At the HSE06 on r2SCAN geometries level, a Ga atom (neighbours O at 1.85, 1.87, 1.99 and 2.26 Å; H at 1.57 Å; nearest metal Ga at 3.12 Å; 1.57 Å from the defect) at an O vacancy holding one H (charge -1; as H on metal; the missing O was bonded to 1 In, 2 Ga and 1 Zn; nearest metals Ga at 1.8 Å, Ga at 2.2 Å, In at 2.5 Å, Ga at 3.0 Å and Zn at 3.2 Å) in amorphous indium gallium zinc oxide with an atomic ratio of In:Ga:Zn = 3:2:1 (remark: such values missed their lab check; a learned potential made the glass; it may ionize in a larger cell; metals trap two of the electrons, and in HSE06 such forms are almost never as stable as charge +1; includes a lasting rearrangement of the glass) shows a ⁷¹Ga quadrupolar coupling constant C_Q of 22.6 MHz and an EFG asymmetry parameter η of 0.81.
At the LAK on r2SCAN geometries level, a Ga atom (bonded to 4 O at 1.84 to 1.90 Å) in amorphous indium gallium zinc oxide with an atomic ratio of In:Ga:Zn = 2:1:3 (quenched structure 5, no defects) (remark: such values missed their lab check; a learned potential made the glass) shows a ⁷¹Ga quadrupolar coupling constant C_Q of -12.2 MHz.
At the HSE06 on r2SCAN geometries level, a Ga atom (neighbours O at 1.84, 1.88 and 1.94 Å; H at 1.60 Å; nearest metal Ga at 2.86 Å; 1.6 Å from the defect) at an O vacancy holding two H (charge 0; as two H on metals; the missing O was bonded to 2 Ga and 1 Zn; nearest metals Ga at 2.0 Å, Zn at 2.0 Å, Ga at 2.3 Å, Ga at 3.2 Å and Ga at 3.2 Å) in amorphous gallium-zinc oxide (2:1 Ga:Zn) (remark: such values missed their lab check; a learned potential made the glass) shows a ⁷¹Ga quadrupolar coupling constant C_Q of -17.0 MHz and an EFG asymmetry parameter η of 0.57.
According to HSE06 on r2SCAN geometries, a Ga atom (bonded to 4 O; 3.49 Å from the defect) at an O vacancy holding one H (charge -1; as H on metal; the missing O was bonded to 1 In, 1 Ga and 1 Zn; nearest metals Ga at 1.7 Å, In at 2.0 Å, Zn at 2.2 Å, Ga at 3.2 Å and Ga at 3.7 Å) in amorphous indium gallium zinc oxide with an atomic ratio of In:Ga:Zn = 1:4:1 (remark: such values missed their lab check; a learned potential made the glass; metals trap two of the electrons, and in HSE06 such forms are almost never as stable as charge +1) has a ⁷¹Ga quadrupolar coupling constant C_Q of -15.2 MHz.
According to LAK on r2SCAN geometries, a Ga atom (bonded to 4 O at 1.81 to 1.92 Å) (the lower in coupling of 2 such) in amorphous In-Ga oxide (In:Ga = 1:2) (defect-free, quenched sample 6) (remark: such values missed their lab check; a learned potential made the glass) has a ⁷¹Ga quadrupolar coupling constant C_Q of 19.7 MHz.
At the r2SCAN level, a Ga atom (bonded to 4 O; 1.75 Å from the defect) at an O vacancy (charge +2; the missing O was bonded to 3 Ga; nearest metals Ga at 1.8 Å, Ga at 2.1 Å, Ga at 2.4 Å, Ga at 2.8 Å and Ga at 3.3 Å) in non-crystalline Ga<sub>2</sub>O<sub>3</sub> (remark: such values missed their lab check; a learned potential made the glass; the structure isn't a minimum in HSE06; includes a lasting rearrangement of the glass) shows a ⁷¹Ga quadrupolar coupling constant C_Q of 20.1 MHz and an EFG asymmetry parameter η of 0.51.
At the LAK on r2SCAN geometries level, a Ga atom (with a share of the trapped electrons; neighbours O at 1.85, 1.87 and 1.94 Å; nearest metal Ga at 2.45 Å; 1.4 Å from the defect) at an O vacancy (charge 0; the missing O was bonded to 3 Ga; nearest metals Ga at 1.4 Å, Ga at 1.9 Å, Ga at 2.3 Å, In at 3.4 Å and Ga at 3.7 Å) in amorphous indium-gallium oxide (1:1 In:Ga) (remark: such values missed their lab check; a learned potential made the glass) shows a ⁷¹Ga quadrupolar coupling constant C_Q of 14.8 MHz and an EFG asymmetry parameter η of 0.70.
According to LAK on r2SCAN geometries, a Ga atom (bonded to 5 O; 3.74 Å from the defect) at interstitial H (charge -1; as a hydroxyl; nearest metals Ga at 2.6 Å, In at 2.7 Å, Ga at 2.8 Å, Ga at 2.9 Å and Ga at 3.2 Å) in amorphous indium-gallium oxide (1:5 In:Ga) (remark: such values missed their lab check; a learned potential made the glass; metals trap two of the electrons, and in HSE06 such forms are almost never as stable as charge +1; includes a lasting rearrangement of the glass) has a ⁷¹Ga quadrupolar coupling constant C_Q of 15.7 MHz.
At the LAK on r2SCAN geometries level, a Ga atom (bonded to 5 O; to 4 O without the defect; 3.93 Å from the defect) at an O vacancy (charge +2; the missing O was bonded to 3 Ga; nearest metals Ga at 1.8 Å, Ga at 1.9 Å, Ga at 2.6 Å, Ga at 3.2 Å and Ga at 3.3 Å) in amorphous gallium-zinc oxide (5:1 Ga:Zn) (remark: such values missed their lab check; a learned potential made the glass; includes a lasting rearrangement of the glass) shows a ⁷¹Ga quadrupolar coupling constant C_Q of 25.5 MHz.
At the HSE06 on r2SCAN geometries level, a Ga atom (bonded to 4 O; 3.24 Å from the defect) at an O vacancy holding one H (charge +1; as H on metal; the missing O was bonded to 1 Ga and 2 Zn; nearest metals Zn at 2.0 Å, Ga at 2.1 Å, Zn at 2.3 Å, Ga at 2.9 Å and Ga at 3.2 Å) in amorphous gallium-zinc oxide (1:1 Ga:Zn) (remark: such values missed their lab check; a learned potential made the glass; the sign means little, as η is near 1) shows a ⁷¹Ga quadrupolar coupling constant C_Q of -12.4 MHz.
According to LAK on r2SCAN geometries, a Ga atom (bonded to 4 O at 1.84 to 1.90 Å) in amorphous indium-gallium oxide (2:1 In:Ga) (quenched structure 5, no defects) (remark: such values missed their lab check; a learned potential made the glass) has a ⁷¹Ga quadrupolar coupling constant C_Q of 16.0 MHz.
At the HSE06 on r2SCAN geometries level, a Ga atom (bonded to 4 O; 3.79 Å from the defect) at an O vacancy (charge +2; the missing O was bonded to 2 Ga and 1 Zn; nearest metals Ga at 1.8 Å, Zn at 1.9 Å, Ga at 2.7 Å, In at 3.1 Å and Zn at 3.1 Å) in amorphous indium gallium zinc oxide with an atomic ratio of In:Ga:Zn = 1:3:6 (remark: such values missed their lab check; a learned potential made the glass) shows a ⁷¹Ga quadrupolar coupling constant C_Q of -16.4 MHz.
According to r2SCAN with semicore states, a Ga atom (bonded to 4 O at 1.82 to 1.89 Å) in amorphous indium-gallium oxide (3:1 In:Ga) (quenched structure 8, no defects) (remark: such values missed their lab check; a learned potential made the glass) has a ⁷¹Ga quadrupolar coupling constant C_Q of -22.9 MHz.
According to LAK on r2SCAN geometries, a Ga atom (bonded to 4 O; 2.81 Å from the defect) at an O vacancy holding one H (charge +1; as H on metal; the missing O was bonded to 2 In and 1 Ga; nearest metals In at 1.9 Å, In at 2.1 Å, Ga at 2.8 Å, Zn at 3.3 Å and Ga at 3.4 Å) in amorphous In-Ga-Zn oxide (In:Ga:Zn = 1:3:2) (remark: such values missed their lab check; a learned potential made the glass) has a ⁷¹Ga quadrupolar coupling constant C_Q of 27.7 MHz.
According to r2SCAN, a Ga atom (bonded to 5 O; 3.25 Å from the defect) at interstitial H (charge -1; as H on metal; nearest metals In at 1.9 Å, In at 2.0 Å, Ga at 3.0 Å, Ga at 3.2 Å and In at 3.4 Å) in amorphous indium gallium zinc oxide with an atomic ratio of In:Ga:Zn = 2:3:1 (remark: such values missed their lab check; a learned potential made the glass; the structure isn't a minimum in HSE06; usually not the lowest form at this charge) has a ⁷¹Ga quadrupolar coupling constant C_Q of -13.4 MHz and an EFG asymmetry parameter η of 0.56.
According to LAK on r2SCAN geometries, a Ga atom (bonded to 5 O at 1.88 to 2.10 Å) (the lower in coupling of 2 such) in amorphous indium gallium zinc oxide with an atomic ratio of In:Ga:Zn = 2:1:1 (quenched structure 8, no defects) (remark: such values missed their lab check; a learned potential made the glass) has a ⁷¹Ga quadrupolar coupling constant C_Q of -18.7 MHz.